Q: What does r2SCAN+D3(BJ) give for YHCl2 (space group P63/mmc) (remark: without LO-TO splitting)?
A: The top optical phonon is 1251 cm-1.

Task: estimate the GGA-PBEsol result for trigonal Si7Ge9 (space group P3m1).
Answer: lowest optical phonon at the zone centre (negative if imaginary) 36.50 cm⁻¹

Q: What does r²SCAN give for monoclinic AgAlTe2O8 (space group C2/m)?
A: The density is 5.174 g/cm³, the mean distance to the nearest neighbour is 1.874 Å, the lattice constant a is 8.287 Å, the lattice constant b is 5.619 Å, the lattice constant c is 7.150 Å and the β of the conventional cell is 92.96 °.

Q: What does rVV10 give for triclinic antimony tribromide (space group P-1) (P = 1 GPa)?
A: The lattice constant a is 6.624 Å, the lattice constant b is 6.925 Å, the lattice constant c is 6.924 Å, the density is 4.651 g/cm³, the mean distance to the nearest neighbour is 2.848 Å and the shortest distance from Br to its first shell of neighbours is 2.844 Å.
Measurements on SbBr3 (phase not stated) at ambient pressure find a density of 4.35 g/cm³ (298 K).

Q: What does r2SCAN+rVV10 give for Sc2SnSi3O11 (space group P1)?
A: The volume is 14.2 Å³/atom.

Task: estimate the HSE result for cubic Rb2SeI6 (space group Fm-3m).
Answer: volume 42.9 Å³/atom

Q: What does r²SCAN give for cubic Cu3Pt (space group Pm-3m)?
A: The volume is 12.5 Å³/atom.

Task: estimate the PET-OMat-S (machine-learned potential) result for tetragonal Ag2InGaTe4 (space group I-42m).
Answer: energy of formation -0.28 eV/atom